Simulation summary

Formula, Symmetry, Case, Functional, Result
B19 TiPd, Pmma, +3.38% shear strain between [001] and [100], r²SCAN+SOC, DOS within ~0.2 eV of E_F 1.033 states/eV per atom; Fermi-surface average of v_F 3.226 10⁵ m/s; total energy per atom referenced to zero strain 1.815 meV atom⁻¹; shearing stress 1.207 GPa
CaPdCuZn, "R3m, no. 160", -, SOGGA, DOS within ~0.2 eV of E_F 0.412 states/eV per atom; Fermi-surface average of v_F 7.649 10⁵ m/s
LaLu2Zn, "P4mm, no. 99", lattice fixed to that of LaSc2Zn, DFT (r2SCAN), DOS within ~0.2 eV of E_F 0.965 states/eV per atom; Fermi-surface average of v_F 3.050 10⁵ m/s; isotropically averaged Drude plasma energy 3.412 eV; basal-plane Drude plasma energy ħω_p 3.781 eV; c-axis unscreened plasma energy 2.518 eV; ρ_0λ averaged over transport directions 16.74 10⁻¹⁶ Ω m²
ZrTi2PdO, "I4/mcm, no. 140", -, DFT (LDA), DOS within ~0.2 eV of E_F 0.848 states/eV per atom
Hf2RhAu3, "P4mm, no. 99", "+1% strain along the [110] axis, no transverse cell relaxation", LAK, DOS within ~0.2 eV of E_F 0.409 states/eV per atom
CdNi2Ga, P4/mmm, on the lattice of MgNi2Ga, DFT (LDA), DOS within ~0.2 eV of E_F 0.524 states/eV per atom; Fermi-surface average of v_F 5.582 10⁵ m/s
LuCuGe, "P63mc, no. 186", -, r²SCAN+SOC, DOS within ~0.2 eV of E_F 0.124 states/eV per atom
CoPt2Al4, R-3m, -, AM05, DOS within ~0.2 eV of E_F 0.188 states/eV per atom